Formula  Symmetry  System  Theory  Seebeck coefficient (1e+18 cm⁻³ doping, 900 K) [μV/K]  Seebeck coefficient (1e+19 cm⁻³ doping, 900 K) [μV/K]  Seebeck coefficient (1e+20 cm⁻³ doping, 900 K) [μV/K]  Seebeck coefficient (1e+21 cm⁻³ doping, 900 K) [μV/K]
YMoN3  P21/m  holes  HSE06+SOC  768  569  372  182